Simulation summary

Q: What does harmonic transition-state theory on r2SCAN+rVV10//rev-vdW-DF2 give for the reaction Ru(EtCp)(dmpd)* → Ru(dmpd)* + (EtCp)* on Ru(10-15) precovered with 5.9 NH per nm² (1.69 nm² cell, dmpd: 2,4-dimethylpentadienyl) (remark: the same calculation in rev-vdW-DF2 missed its lab check on clean surfaces' barriers; the barrier may be far too high, as the path may not begin at the reactant's lowest pose; the saddle has no imaginary mode on a rigid slab; the layer rearranges into a higher form than its reference, and a lower one may exist; the search may have missed a lower arrangement of the layer; may be too fast, as any rise to the separated fragments isn't counted)?
A: The log10 of the reactive uptake coefficient at 300 °C, excluding site blocking by the layer is 0.0.

Task: estimate the harmonic transition-state theory on RPBE//rev-vdW-DF2 result for the reaction Mo((CH3)3CN)2Cl2* → Mo(CH3C(CH2)(CH3)N)((CH3)3CN)Cl2* + H* on Mo(110) precovered with 5.7 CH3 per nm² (1.75 nm² cell) (remark: may be too fast, as any rise to the separated fragments isn't counted).
Answer: log10 of the reactive uptake coefficient at 300 °C, excluding site blocking by the layer -31.1

Task: estimate the harmonic transition-state theory on rev-vdW-DF2 result for the H2O* → OH* + H* step on the (111) facet of Rh precovered with 1.3 hfac per nm² (1.57 nm² cell, hfac: hexafluoroacetylacetonate) (remark: this method missed its lab check on clean surfaces' barriers; any barrier to entering the layer is left out).
Answer: log10 of the reactive uptake coefficient at 300 °C, excluding site blocking by the layer -3.9

Q: What does harmonic transition-state theory on RPBE//rev-vdW-DF2 give for the reaction Mo((CH3)3CN)2(N(CH3)2)2* → Mo((CH3)3CN)2(CH3NCH2)(N(CH3)2)* + H* on Si-terminated tetragonal MoSi2(112) precovered with 4.8 H per nm² (1.65 nm² cell) (remark: the barrier may be far too high, as the path may not begin at the reactant's lowest pose; the surface itself rearranges; the layer rearranges into a higher form than its reference, and a lower one may exist; may be too fast, as any rise to the separated fragments isn't counted)?
A: The log10 of the reactive uptake coefficient at 300 °C, excluding site blocking by the layer is -32.7.

Task: estimate the harmonic transition-state theory on rev-vdW-DF2 result for the reaction Ir(cod)(Cp)* → Ir(cyclo[CCH2CH2CHCHCH2CH2CH])(Cp)* + H* on Ir(111) precovered with 5.6 CO per nm² (1.61 nm² cell, cod: 1,5-cyclooctadiene) (remark: this method missed its lab check on clean surfaces' barriers; any barrier to entering the layer is left out; may be too fast, as any rise to the separated fragments isn't counted).
Answer: log10 of the reactive uptake coefficient at 300 °C, excluding site blocking by the layer -1.0

Task: estimate the harmonic transition-state theory on rev-vdW-DF2 result for the reaction NiCp(NO)* → Ni(Cp)* + NO* on Al/Ni-terminated NiAl(110) precovered with 3.0 (Cp) per nm² (1.64 nm² cell) (remark: this method missed its lab check on clean surfaces' barriers; any barrier to entering the layer is left out; may be too fast, as any rise to the separated fragments isn't counted).
Answer: log10 of the reactive uptake coefficient at 300 °C, excluding site blocking by the layer -0.1

Task: estimate the harmonic transition-state theory on RPBE//rev-vdW-DF2 result for the reaction Co(tmeda)Cl2* → Co(CH3N(CH3)CH2CHN(CH3)CH3)Cl2* + H* on Si-terminated CoSi2(111) precovered with 6.1 I per nm² (1.49 nm² cell, tmeda: tetramethylethylenediamine) (remark: the barrier may be too high, as the path starts above the reactants' lowest state; the layer rearranges into a higher form than its reference, and a lower one may exist; the search may have missed a lower arrangement of the layer; may be too fast, as any rise to the separated fragments isn't counted).
Answer: log10 of the reactive uptake coefficient at 300 °C, excluding site blocking by the layer -45.2

Q: What does harmonic transition-state theory on optB88-vdW//rev-vdW-DF2 give for the reaction Ru(Me-amd)2(CO)2* → Ru(Me-amd)2(CO)* + CO* on Al-terminated RuAl(100) precovered with 1.9 Me-amd per nm² (1.61 nm² cell, Me-amd: N,N'-dimethylacetamidinate) (remark: the same calculation in rev-vdW-DF2 missed its lab check on clean surfaces' barriers; any barrier to entering the layer is left out; DFT didn't follow the whole path; may be too fast, as any rise to the separated fragments isn't counted)?
A: The log10 of the reactive uptake coefficient at 300 °C, excluding site blocking by the layer is 0.0.

Q: What does harmonic transition-state theory on RPBE//rev-vdW-DF2 give for the dissociation of adsorbed AlH(CH3)2 into adsorbed AlH(CH3) and CH3 on the Al/Sc-terminated Al3Sc(111) surface bearing 8.6 Br atoms per nm² (1.16 nm² cell) (remark: no saddle, and the path may rise further)?
A: The log10 of the reactive uptake coefficient at 300 °C, excluding site blocking by the layer is -19.6.